DFT results

r2SCAN predicts that ZrMoGe (Pnma) has a Δω = ω(compressed) − ω0 of the highest Raman-active mode at 1% linear compression of 15.4 cm-1.

r2SCAN gives Fe2Ir (Cmcm) (no spin) a formation energy from the elements of 0.4 eV per atom.

r2SCAN predicts that Bi2O2S (I4/mmm) has an average volume per atom of 18 Å³ per atom.

r2SCAN predicts that Li4Sr3Ge2N6 (C2/m) has a formation energy from the elements of -0.7 eV per atom.